- fcc copper: LDA mean density of states in a window of roughly ±0.4 eV centred on EF 0.320 states/eV per atom